formula & space group & system & functional & remark & Hf-177 isotropic HFCC [MHz] & dipolar ¹⁷⁷Hf hyperfine coupling constant T (A∥ = a$_{iso}$ + 2T) [MHz] \\
\hline
orthorhombic HfO$_2$ & Pca2$_1$ & O vacancy defect neighboring a substitutional C impurity at the O site, charge -1, spin 1/2, on the O site with 3 Hf at a mean 2.10 Å and the O site with 4 Hf at a mean 2.18 Å, about C1 symmetry, nucleus: Hf with 6 O at 2.09 to 2.21 Å, with the most spin & PBEsol on HSE06 geometries & hardly checked against measurements for such a metal; this charge is never the stable one; the electron may be partly the host's own; the orbital term is left out, and may be large; the isotropic part lacks core polarization & 283 & 15.5 \\